First-principles data

- Mo self-adatom on Mo(110) with 25 at.% Sb in the outermost layer: RPBE (remark: not checked against measurements; the added element's arrangement is assumed) adatom–substrate atom exchange barrier 0.304 eV